| formula | space group | measured | method | result |
|---|---|---|---|---|
| SrAl4O7 | C2/c | SrAl4O7 (C2/c): optical gap = 5.11 eV (powder, doped with 15% Dy3+, combustion synthesis, UV absorption) | G0W0@r²SCAN | calculated band gap by G0W0 7.01 eV |
| tetragonal LaSeF | - | - | DFT-r2SCAN | net moment 0.00 μB per atom |